First-principles data

- RhSc5 [C2/m, #12]: r2SCAN (remark: the magnetic order is undecided) net magnetic moment μ 0.00 μB/atom
- GeTeS [P21/c, #14]: r2SCAN+rVV10 average volume per atom 28.8 Å^3/atom
- TiScSb [I4/mmm, #139]: r2SCAN+rVV10 modulus of elasticity in shear 54 GPa, elastic modulus (E) 137 GPa
- PdCuRbSe5 [P21/m, #11]: Boltzmann equation in r2SCAN proportion of κ_L due to wave-like phonon tunnelling at room temperature (Boltzmann equation, r2SCAN) 12.27 %, lattice thermal conductivity anisotropy ratio κ_max/κ_min at room temperature (BTE, r2SCAN) 2.58, minimum over directions of the r2SCAN lattice thermal conductivity (LTC) at room temperature 0.509 W/m·K, average phonon broadening relative to mode frequency at room temperature from the BTE with the r2SCAN functional 2.63 %, lattice thermal conductivity (κ_xx + κ_yy + κ_zz)/3 at room temperature (r2SCAN, BTE) 0.98 W/m·K